When an In atom (bonded to 6 O; to 5 O without the defect; 3.14 Å from the defect) at interstitial H (charge +1; as a hydroxyl; nearest metals Ga at 2.5 Å, In at 2.6 Å, In at 2.6 Å, In at 2.9 Å and In at 2.9 Å) in amorphous indium-gallium oxide (1:2 In:Ga) is calculated with LAK on r2SCAN geometries (remark: such values missed their lab check, which had only other elements; a learned potential made the glass; includes a lasting rearrangement of the glass), the quadrupole coupling C_Q of ¹¹⁵In is 111 MHz.

When an In atom (bonded to 5 O at 2.01 to 2.23 Å) in amorphous In-Ga-Zn oxide (In:Ga:Zn = 10:1:1) (defect-free, quenched sample 2) is calculated with HSE06 on r2SCAN geometries (remark: such values missed their lab check, which had only other elements; a learned potential made the glass), the quadrupole coupling C_Q of ¹¹⁵In is 360 MHz.

When an In atom (bonded to 5 O; to 6 O without the defect; 2.99 Å from the defect) at interstitial H (charge -1; as a hydroxyl; nearest metals Ga at 2.5 Å, In at 2.6 Å, In at 2.8 Å, In at 2.9 Å and In at 3.0 Å) in amorphous indium-gallium oxide (1:1 In:Ga) is calculated with LAK on r2SCAN geometries (remark: such values missed their lab check, which had only other elements; a learned potential made the glass; metals trap two of the electrons, and in HSE06 such forms are almost never as stable as charge +1; includes a lasting rearrangement of the glass), the quadrupole coupling C_Q of ¹¹⁵In is 282 MHz.

When an In atom (bonded to 5 O at 2.07 to 2.20 Å) in amorphous indium-zinc oxide (1:3 In:Zn) (defect-free, quenched sample 1) is calculated with DFT (r2SCAN) (remark: such values missed their lab check, which had only other elements; a learned potential made the glass), the quadrupole coupling C_Q of ¹¹⁵In is 179 MHz and the field-gradient asymmetry η is 0.87.

We ran HSE06 on r2SCAN geometries on an In atom (with a share of the trapped electrons; neighbours O at 2.11, 2.15 and 2.17 Å; nearest metal In at 2.71 Å; 2.01 Å from the defect) at an O vacancy holding one H (charge -1; as H on metal; the missing O was bonded to 2 In and 1 Ga; nearest metals In at 2.0 Å, In at 2.0 Å, In at 3.4 Å, In at 3.4 Å and In at 3.5 Å) in amorphous indium-gallium oxide (3:1 In:Ga) (remark: such values missed their lab check, which had only other elements; a learned potential made the glass; metals trap two of the electrons, and in HSE06 such forms are almost never as stable as charge +1) and found that its quadrupole coupling C_Q of ¹¹⁵In is -498 MHz and its field-gradient asymmetry η is 0.05.

We ran LAK on r2SCAN geometries on an In atom (bonded to 6 O at 2.12 to 2.28 Å) in glassy InGaZnO4 (defect-free, quenched sample 5) (remark: such values missed their lab check, which had only other elements; a learned potential made the glass) and found that its quadrupole coupling C_Q of ¹¹⁵In is 144 MHz.

When an In atom (bonded to 5 O at 2.05 to 2.18 Å) in amorphous In-Ga-Zn oxide (In:Ga:Zn = 1:2:1) (defect-free, quenched sample 4) is calculated with r2SCAN with semicore states (remark: such values missed their lab check, which had only other elements; a learned potential made the glass; the sign means little, as η is near 1), the quadrupole coupling C_Q of ¹¹⁵In is -124 MHz.

When an In atom (bonded to 6 O; 3.89 Å from the defect) at interstitial H (charge -1; as a hydroxyl; nearest metals In at 2.7 Å, In at 2.8 Å, In at 2.9 Å, In at 3.0 Å and In at 3.1 Å) in glassy In2O3 is calculated with HSE06 on r2SCAN geometries (remark: such values missed their lab check, which had only other elements; a learned potential made the glass; it may ionize in a larger cell; metals trap two of the electrons, and in HSE06 such forms are almost never as stable as charge +1), the quadrupole coupling C_Q of ¹¹⁵In is -91 MHz.

When an In atom (bonded to 6 O at 2.08 to 2.27 Å) in amorphous indium-gallium oxide (2:1 In:Ga) (defect-free, quenched sample 2) is calculated with LAK on r2SCAN geometries (remark: such values missed their lab check, which had only other elements; a learned potential made the glass), the quadrupole coupling C_Q of ¹¹⁵In is -191 MHz.

We ran HSE06 on r2SCAN geometries on an In atom (bonded to 6 O at 2.08 to 2.31 Å) in amorphous In-Ga-Zn oxide (In:Ga:Zn = 2:1:2) (defect-free, quenched sample 3) (remark: such values missed their lab check, which had only other elements; a learned potential made the glass) and found that its quadrupole coupling C_Q of ¹¹⁵In is 127 MHz.

We ran r2SCAN with semicore states on an In atom (bonded to 6 O at 2.09 to 2.26 Å) in amorphous In-Ga-Zn oxide (In:Ga:Zn = 1:3:2) (defect-free, quenched sample 4) (remark: such values missed their lab check, which had only other elements; a learned potential made the glass) and found that its quadrupole coupling C_Q of ¹¹⁵In is -143 MHz.

We ran DFT (r2SCAN) on an In atom (bonded to 5 O at 2.10 to 2.23 Å) in amorphous In-Ga-Zn oxide (In:Ga:Zn = 2:1:1) (defect-free, quenched sample 1) (remark: such values missed their lab check, which had only other elements; a learned potential made the glass; the sign means little, as η is near 1) and found that its quadrupole coupling C_Q of ¹¹⁵In is 43 MHz and its field-gradient asymmetry η is 0.98.